Computed values

PET-MAD corrected by r2SCAN, by thermodynamic integration run on half-Heusler MgCuSn finished: volume change on melting (DFT-corrected potential) = 2.9 %